First-principles data

We ran CCSD(T)//ωB97X-D3(BJ) on the gas-phase ion-pair formation e⁻ + GaMe(tBu) → Ga(tBu)⁺ + CH3⁻ + e⁻ (remark: not checked against measurements) and found that its thermochemical threshold at 0 K is 8.32 eV.
When a H<sub>Si</sub> center in diamond cubic silicon [Fd-3m] (μ<sub>i</sub> = μ<sub>i</sub>(pure element) for every species) is calculated with r²SCAN with HSE06 band edges (remark: not checked against measurements), the ΔH<sub>f</sub> (E<sub>F</sub> = E<sub>VBM</sub> + E<sub>g</sub>/2) is 3.36 eV and the ground-state defect charge for E<sub>F</sub> − E<sub>V</sub> = E<sub>g</sub>/2 is 0.00 e.
We ran r2SCAN on Si<sub>Hf</sub>–N<sub>i</sub> in monoclinic hafnia (charge +1, C1 symmetry, local vibrational mode: the 2nd highest of 4, mainly a stretch of O-Si) (remark: its lab check passed, but had no case like this) and found that its harmonic vibrational frequency shift on substituting ³⁰Si for the defect's ²⁸Si is -11.5 cm⁻¹ and its harmonic isotopic shift on replacing ¹⁶O with ¹⁸O at a site 1.62 Å from the defect's Si is -23.5 cm⁻¹.
We ran HSE06 on an Y<sub>In</sub> center in zinc-blende indium phosphide and found that its nearest-neighbour Y–P distance, charge state 0 is 2.64 Å and its distance of the Y atom from the lattice site, charge 0 is 0.13 Å.